transition-state theory on rev-vdW-DF2//r2SCAN+rVV10 gives the reaction O-[C3H9Si]* + GaMe3 → O-GaMe2* + [C3H9Si]Me (GaMe3 = trimethylgallium) at a full inhibitor layer of (dimethylamino)trimethylsilane (bound by SiMe3(NMe2) + H* → SiC3H9* + C2H7N; 2.8 per nm²) on amorphous SiO<sub>2</sub> with 4.1 OH per 100 Å² of surface (lateral cell area 1.45 nm², under 10 Pa of gas) (remark: not checked against measurements; one patch of a glass that a learned potential made; the slab has a lower form; with estimated vibrations) a lg(k/s⁻¹) for the reaction starting from the adsorbed state, 250 °C of -11.8.

r2SCAN+rVV10 predicts that the reaction Ru(C6H6)(chd·H)* + H2 → RuH(C6H6)* + chd·H2 on amorphous HfO<sub>2</sub> surface with an OH density of 6.7 nm⁻² and chemisorbed O-Ru(C<sub>6</sub>H<sub>6</sub>)(chd·H)* formed when Ru(C<sub>6</sub>H<sub>6</sub>)(chd) reacts at O-H* with H transferred to the chd ligand (1.19 nm² periodic slab model) (remark: not checked against measurements; one patch of a glass that a learned potential made) has an annealed-surface reaction energy, separated reactants to separated products of -0.17 eV.

r2SCAN+rVV10 gives the reaction SiC3H9* + Cl* → SiC2H6Cl* + CH3* at a full inhibitor layer of chlorotrimethylsilane (bound by SiMe3Cl → SiC3H9* + Cl*; 2.2 per nm²) on clean (100) surface of TiN (1.78 nm² periodic slab model) (remark: this method missed its lab check on layers' densities and losses; the products may lie far above their lowest places) a reaction energy with products adsorbed of 0.56 eV.

optB88-vdW//r2SCAN+rVV10 predicts that the reaction MoO2Cl2 → MoO2Cl* + Cl* at a full inhibitor layer of aniline (bound by aniline → C6H6N* + ½ H2; 3.5 per nm²) on W(110), with half a layer of O in threefold hollows (2×1) (1.70 nm² cell) (remark: not checked against measurements) has a ΔE<sub>r</sub> for forming the adsorbed products from the non-interacting reactants of 0.29 eV.

transition-state theory on rev-vdW-DF2//r2SCAN+rVV10 predicts that the reaction Ru(EtCp)2 → C14H17Ru* + H* (by C-H scission; Ru(EtCp)2 = bis(ethylcyclopentadienyl)ruthenium) at a full inhibitor layer of isopropanol (bound by iPrOH → C3H7O* + ½ H2; 3.4 per nm²), less one molecule per cell, on clean Cu(111) surface (lateral cell area 1.48 nm², under 10 Pa of gas) (remark: not checked against measurements; the inhibitors move aside, over an unknown barrier; with estimated vibrations) has an Arrhenius activation energy for reaction from the adsorbed state (250 °C) of 1.27 eV, a lg(k/s⁻¹) for the reaction starting from the adsorbed state, 250 °C of 1.6, a log10 of the back-reaction rate constant in s⁻¹ at 250 °C of 7.5 and a log10 of the reactive uptake coefficient at 250 °C of -9.7.

transition-state theory on r2SCAN+rVV10 gives the reaction Hf(NMe2)4 → C8H23HfN4* + H* (by C-H scission; Hf(NMe2)4 = tetrakis(dimethylamido)hafnium) at a full inhibitor layer of aniline (bound by aniline → C6H6N* + ½ H2; 3.3 per nm²), less one molecule per cell, on clean Ru(10-10) surface (lateral cell area 0.92 nm², under 10 Pa of gas) (remark: not checked against measurements; assumes that the H is carried off; crowded by its periodic images; r2SCAN+rVV10's magnetism here may be an artefact; with estimated vibrations) a lg(r<sub>net</sub> / s⁻¹) per site, competing pathways excluded, T = 150 °C of 2.7, a lg(r<sub>net</sub> / s⁻¹) per site, competing pathways excluded, T = 250 °C of 1.0 and a lg(r<sub>net</sub> / s⁻¹) per site, competing pathways excluded, T = 350 °C of -0.2.